Calculated properties

| crystal | symmetry | system | theory | remark | result |
|---|---|---|---|---|---|
| ordered In₀.₆Ga₀.₂Al₀.₂N | R3m | +3% biaxial strain in the (10-10) plane | GGA-PBEsol | - | energy relative to the unstrained structure 20.64 meV atom⁻¹; half-trace of the in-plane stress tensor (compression negative) 7.875 GPa |
| IrNiRu₂ | Pmm2 | - | rSCAN | - | DOS within ~0.2 eV of EF 1.130 states/eV per atom; average Fermi velocity 3.623 10⁵ m/s |
| Al₂BiInP₂ | P3m1 | on the lattice of InAl2P2Sb | r2SCAN+SOC | - | DOS within ~0.2 eV of EF 0.185 states/eV per atom |
| CsF₆InZn | P312 | - | GGA-PBEsol | - | static dielectric constant 6 |
| ordered Sn₀.₈Si₀.₂S₀.₈Se₁.₂ | P3m1 | - | r2SCAN+D3(BJ) | doubtful: two programs disagree under rVV10 | hole effective mass (harmonic mean over directions) 0.585 mₑ |
| B2 MnNi | - | +3% uniaxial strain along [001] | HSE | - | wavenumber of the lowest-lying optical phonon at the Brillouin zone centre (negative if imaginary) 250.0 1/cm |
| B₃KS₅ | P1 | +2.4% uniaxial strain along [010], other dimensions held | GW (G₀W₀@HSE06) | - | theoretical band gap 4.8 eV |
| Cl₄Rb₃Tl | I4/mmm | -3% biaxial strain in the (100) plane | r²SCAN | - | cell volume per atom 34 Å3/atom |